Simulation summary

## tantalum adatom on copper (100)
r2SCAN+rVV10 results
remark: functionals disagree on its spin
shortest distance to an Cu atom at the transition state of the lowest-barrier hop: 2.33 angstrom
elevation above the unadsorbed surface's outermost atom at the activated state of the easiest hop: 1.64 angstrom
net Bader charge at the saddle point of the lowest-energy hopping path: 0.65 e
adatom spin moment magnitude (Hirshfeld) at the lowest-barrier hopping saddle point: 1.74 μB